First-principles data

a near-interface O vacancy with 2 incorporated H atoms in an amorphous Al₂O₃/bixbyite In₂O₃(001) stack (within non-crystalline Al₂O₃, 0.1 Å from interface no. 1) was studied in r2SCAN (remark: one site in one model; a nearby site is lower; a lower state of another sort isn't counted; a lower structure may be missing; the passivant doesn't stay bonded at the defect; the defect moves or rebonds away from this site; includes a wider rearrangement of the stack; an unsure charge correction; not checked against measurements), where its binding energy (positive if bound) relative to 2 free H atoms (Fermi level at the VBM of bixbyite In2O3) equals 9.73 eV, its binding energy (positive if bound) relative to 2 free H atoms (Fermi level at mid-gap of bixbyite In2O3) equals 8.07 eV and its binding energy (positive if bound) relative to 2 free H atoms (Fermi level at the CBM of bixbyite In2O3) equals 6.40 eV.

an O vacancy near the interface of SiO2 on 4H-SiC(1-100) (0.3 Å into the amorphous SiO2 from interface 2, at a site bonded to 2 Si) was studied in HISS (remark: one site in one model; the same calculation in HSE06 missed its lab check), where its +2/0 CTL referenced to the 4H-SiC VBM equals 0.50 eV.

polar orthorhombic (Pca21) ZrO2 with Mg on 3.12% of the cation sites and compensating vacancies on 1.56% of the O sites ((001) film at -2% biaxial strain, one quasi-random Zr31MgO63 cell, single domain, axis 1 the long one and 3 along the polarization as counted from fluorite) was studied in r2SCAN+rVV10 (remark: functionals disagree widely), where its clamped-ion e33 equals 0.66 C/m2 and its ion-relaxation contribution to e33 equals -1.39 C/m2.

Carbon at an interstitial site in monoclinic HfO₂ [P2₁/c] (total magnetic moment 0 μB for q = 0 and 1 μB for q = -1, metastable configuration at q = 0) was studied in HSE06 (remark: one charge is never the lowest (negative U); the host also self-traps holes; such barriers missed their lab check, and real ones can be far lower), where its nonradiative hole capture barrier in the Marcus approximation, charge state -1 before capture equals 0.83 eV.